DFT (r2SCAN) run on AgPdAs2O7 (C2) finished: electrons per atom (filled shells, Ag 4d) = 9.8, band centre from the valence band top (filled shells, Ag 4d) = -1.47 eV, electrons per atom (filled shells, Pd 4d) = 8.2, band centre from the valence band top (filled shells, Pd 4d) = -3.14 eV, electrons per atom (filled shells, As 4s) = 0.6, band centre from the valence band top (filled shells, As 4s) = -10.12 eV
DFT (r2SCAN) run on trigonal Sn3Ca9N2 (P-3m1, no. 164) (remark: metallic, and in good metals electrons carry most of the heat) finished: bulk over shear modulus = 1.56, longitudinal sound speed = 4.88 km/s, transverse sound speed = 2.87 km/s, mean sound speed = 3.19 km/s, Debye temperature = 321 K, minimum lattice thermal conductivity = 0.68 W/(m K)
DFT (r2SCAN) run on monoclinic Cr2MnK2S6 (C2/m, no. 12) finished: site moments (Mn) = 3.17 μB, site moments (Cr) = 2.77 μB
DFT (r2SCAN) run on monoclinic GaYO3 (C2/c, no. 15) finished: computed least direct gap = 4.20 eV
DFT (r2SCAN) run on orthorhombic Al6Tc (Cmcm, no. 63) finished: reflectance (450 nm) = 55 %, reflectance (550 nm) = 54 %, reflectance (633 nm) = 56 %, reflectance (650 nm) = 56 %
DFT (r2SCAN) run on Ti4CuGa (Cmmm) finished: states at the Fermi level = 0.83 per eV per atom
DFT (r2SCAN) run on tetragonal Mg14CuCaO16 (P4/mmm, no. 123) finished: bulk over shear modulus = 1.34, longitudinal sound speed = 9.24 km/s, transverse sound speed = 5.65 km/s, mean sound speed = 6.23 km/s, Debye temperature = 872 K, minimum lattice thermal conductivity = 2.5 W/(m K)
DFT (r2SCAN) run on monoclinic Ga2Rh3Mg2 (C2/m, no. 12) finished: permittivity at 633 nm (ε1) = -2.4, permittivity at 633 nm (ε2) = 17